Computed values

compound  case  theory  remark  average bond length for the stretching mode [Å]
amorphous SiO2 with 4.1 OH per nm²  band of the symmetric C-H stretch of CH3 bonded to C (mixed with the antisymmetric C-H stretch of CH3 bonded to N; one mode per cell) at the reacting site after the step O-H* + (O)2Hf(NEtMe)2* → (O)3Hf(NEtMe)* + HNEtMe (earlier: Hf(NEtMe)4 binds at O-H and loses NEtMe as HNEtMe, then the grafted group loses NEtMe as HNEtMe to another O-H), 1.5 nm² cell  PBEsol  one small patch, and a learned potential made the glass; the product may have lower forms  1.103